DFT results

Calculations on Nb(S$_{2}$)(P$_{2}$S$_{6}$) (space group Cmce) with r²SCAN+rVV10 (remark: without LO-TO splitting) yield a top zone-centre optical mode of 638 1/cm.